{"formula": "methylated amorphous SiO2 (a model of SiOCH), with 2.8 Si-CH3 and 1.4 OH per nm²", "case": "GeCl4 adsorbed, 1.45 nm² cell", "xc": "r2SCAN+rVV10", "remark": "one patch of a glass that a learned potential made; the slab may have a lower form", "minimum Cl(molecule)–H(surface) distance [angstrom]": 2.61, "Bader charge of the adsorbate [e]": 0.02}
{"formula": "AlN(0001), with NH2 on three in four of the top Al atoms and NH3 on the rest", "case": "MoOCl4 adsorbed, 1.00 nm² cell", "xc": "r2SCAN+rVV10", "remark": "an electron probably moves on adsorption; the adsorbed molecule is an ion; the polar slab has an unscreened field", "minimum Cl(molecule)–H(surface) distance [angstrom]": 2.58, "Bader charge of the adsorbate [e]": -0.47}